Simulation summary

HfZrVN2 (R3m), on the lattice of HfZrNbN2 by PBEsol => room-temperature resistivity 43.1 μΩ·cm
Mg$_{3}$Pd$_{3}$In (R$\bar{3}$m, #166) by r²SCAN => room-temperature resistivity 13.0 μΩ·cm